one K atom on free-standing single-layer 1H-MoS$_{2}$ with 3 vacant S columns around one ring / RPBE on r2SCAN+rVV10 geometries (remark: not checked against measurements) / barrier to pass through the sheet from where it lands: 5.90 eV
one Mo atom on free-standing monolayer InSe with one Se vacancy in the upper face / RPBE on r2SCAN+rVV10 geometries (remark: not checked against measurements; a trap on the path costs more to leave; from below, a trap on the path costs more to leave; the highest hop lies on one face, not in the crossing; leaving the opening costs more) / barrier to pass through the sheet from where it lands (from above): 1.02 eV / barrier to pass through the sheet from where it lands (from below): 0.15 eV
one Y atom on substrate-free monolayer 1H-WS$_{2}$ with one vacant W site / HSE06+rVV10 on r2SCAN+rVV10 geometries (remark: not checked against measurements; a trap on the path costs more to leave; leaving the opening costs more) / barrier to pass through the sheet from where it lands: 0.00 eV
one Cr atom on a free-standing GaSe monolayer missing one Se atom from its upper face / r2SCAN+rVV10 (remark: not checked against measurements; a trap on the path costs more to leave; from below, a trap on the path costs more to leave; the highest hop lies on one face, not in the crossing; leaving the opening costs more) / barrier to pass through the sheet from where it lands (from above): 1.37 eV / barrier to pass through the sheet from where it lands (from below): 0.37 eV
one Ni atom on free-standing monolayer h-BN with a six-atom hole (one ring) / r2SCAN+rVV10 (remark: not checked against measurements; the atom falls into the opening, which then holds it; leaving the opening costs more) / barrier to pass through the sheet from where it lands: 0.00 eV
Pt adatom on freestanding pristine 1H-MoS$_{2}$ monolayer, biaxially stretched by 4% / HSE06+rVV10 on r2SCAN+rVV10 geometries (remark: not checked against measurements; assumes that the spin changes freely) / barrier to pass through the sheet from where it lands: 1.76 eV
one aluminum atom on an unsupported 1H-WSe$_{2}$ monolayer with two neighbouring columns of selenium removed / rev-vdW-DF2 on r2SCAN+rVV10 geometries (remark: not checked against measurements; leaving the opening costs more) / barrier to pass through the sheet from where it lands: 0.61 eV / barrier to pass through the sheet from its deepest site: 0.67 eV
one Co atom on free-standing pristine monolayer 1H-TaS2 / rev-vdW-DF2 (remark: not checked against measurements; assumes that the spin changes freely) / barrier to pass through the sheet from where it lands: 2.15 eV
single V atom on freestanding 1H-NbS$_{2}$ monolayer with an S divacancy formed by removing the top and bottom S atoms of one column / r2SCAN+rVV10 on rev-vdW-DF2 geometries (remark: not checked against measurements; noisy, as this method makes the sheet falsely magnetic) / barrier to pass through the sheet from where it lands: 2.40 eV
one Na atom on free-standing single-layer 1H-MoS$_{2}$ with 3 vacant S columns around one ring / r2SCAN+rVV10 (remark: not checked against measurements) / barrier to pass through the sheet from where it lands: 4.18 eV
single Sb atom on free-standing monolayer 1H-MoS$_{2}$ with a V_MoS3 vacancy complex (one Mo and three neighbouring S, cut from the upper face) / HSE06+rVV10 on r2SCAN+rVV10 geometries (remark: not checked against measurements; leaving the opening costs more) / barrier to pass through the sheet from where it lands (from above): 1.19 eV / barrier to pass through the sheet from where it lands (from below): 1.07 eV
isolated Sn atom on substrate-free single-layer h-BN with a 21.8° misorientation tilt boundary of pentagons and heptagons having homonuclear B-B bonds / RPBE on r2SCAN+rVV10 geometries (remark: not checked against measurements) / barrier to pass through the sheet from where it lands (from above): 5.40 eV / barrier to pass through the sheet from where it lands (from below): 5.12 eV
lone iridium (Ir) atom on free-standing monolayer h-BN with an isolated B vacancy, lattice stretched 2% in both in-plane directions / HSE06+rVV10 on r2SCAN+rVV10 geometries (remark: not checked against measurements; leaving the opening costs more) / barrier to pass through the sheet from where it lands: 1.75 eV
one Ru atom on free-standing monolayer h-BN with an isolated B vacancy, rim-substituted by 3 O atoms / HSE06+rVV10 on r2SCAN+rVV10 geometries (remark: not checked against measurements; assumes that the spin changes freely) / barrier to pass through the sheet from where it lands: 2.46 eV
Zn on free-standing graphene with an O_4 divacancy (O substituting rim carbons) / rev-vdW-DF2 on r2SCAN+rVV10 geometries (remark: not checked against measurements) / barrier to pass through the sheet from where it lands: 3.21 eV
one Pt atom on free-standing monolayer 1H-MoSe2 with O in place of one Se of the upper face / RPBE on r2SCAN+rVV10 geometries (remark: not checked against measurements) / barrier to pass through the sheet from where it lands (from above): 2.40 eV / barrier to pass through the sheet from where it lands (from below): 2.69 eV